DFT results

Compound & Symmetry & Case & Theory & Remark & Result \\
\hline
Ni$_{5}$Sn & C2/m, monoclinic & - & r2SCAN meta-GGA & - & volume 11.9 Å^3/atom \\
Hf3Pd5In & P4/nmm & - & r2SCAN meta-GGA & - & bulk modulus B$_{0}$ 151 GPa \\
ScTaW2C4 & Pnma & - & r2SCAN meta-GGA & - & volume 10.9 Å^3/atom \\
MgAl$_{2}$TeSe$_{3}$ & Cm, monoclinic & - & HSE06 hybrid DFT & - & calculated electronic band gap 2.38 eV \\
Cu3NbO4 & I-42m & (112) surface & r2SCAN meta-GGA & perhaps lowered by a distortion & surface energy per unit area 0.32 J m-2 \\
Li$_{4}$Zn$_{2}$GaSbS$_{8}$ & C2, monoclinic & - & DD-r²SCANH with spin-orbit coupling & - & calculated electronic band gap 3.03 eV \\
gruzdevite (Cu$_{6}$Hg$_{3}$Sb$_{4}$S$_{12}$) & - & - & HSE06 hybrid DFT & - & volume 22.1 Å^3/atom \\
Cu2ZnSiTe4 & Pna21 & interstitial H & the study of a defect (r²SCAN, against HSE06's band edges) & - & defect formation energy at mid-gap under the most favorable growth conditions 1.42 eV \\
cubic Laves phase yttrium dialuminide & - & - & r2SCAN meta-GGA & - & net magnetization 0.00 μB/atom \\
KCu$_{3}$Ni$_{3}$In(P$_{2}$O$_{7}$)$_{4}$ & P2, monoclinic & - & r²SCAN+U & - & maximum magnetic moment on an individual atom 1.74 μB; spontaneous magnetization 0.00 T; lowest energy among non-FM spin configurations, referenced to FM -7 meV per magnetic atom \\
TlMoO3 & Pm-3m & - & r²SCAN+rVV10 & - & crystallographic density D$_{x}$ 9.25 g/cm³; energy relative to the most stable decomposition products 88 meV atom⁻¹; E$_{coh}$ 5.11 eV atom⁻¹; density of states at the Fermi level 0.23 per eV per atom \\
Pd$_{3}$Pb$_{3}$Bi$_{4}$ & I4/m, tetragonal & (118)-oriented surface & r²SCAN+rVV10 & perhaps lowered by a distortion & surface energy per unit area 0.67 J m-2 \\